α-cristobalite SiO$_2$(101) with a trimethylsiloxy grafting density of 2.4 nm⁻² and 2.4 OH groups per nm², band of the Si-O stretch of OH bonded to Si (one mode per cell) at the reacting site after the step O-H* + HfCl4 → O-HfCl3* + HCl, 1.6 nm² cell / PBEsol (remark: such values missed their lab check in r2SCAN+rVV10; one of several forms of this termination; the product may have lower forms) / ν̃_harm: 945 cm-1
2H-WSe$_2$ in P6$_3$/mmc, no. 194, Cl dopant on a Se site next to an O dopant on a Se site (ClSe–OSe), 2H polytype, at the measured lattice, charge 0, Cs symmetry, local vibrational mode: the 4th highest of 4, in a phonon gap / r2SCAN (remark: its lab check passed, but had no case like this) / ν$_{harm}$: 156 cm-1 / harmonic LVM wavenumber, ³⁷Cl replacing ³⁵Cl at the defect Cl atom: 155 cm-1